Formula  Case  Functional  Bader charge of Hf (ground state) [e]  Bader charge of Hf (with the core hole, counting its charge) [e]
hydroxylated (001) face of monoclinic-phase HfO2 bearing 7.6 bridging OH groups per square nanometer  surface Hf atom (bonded to 6 O, and to O of the adsorbate; 1.1 Å below the adsorbate-free surface's top heavy atom) beside intact adsorbed iPrOH, surface concentration Γ = 0.95 nm⁻²  r2SCAN on r2SCAN+rVV10 geometries  2.64  2.80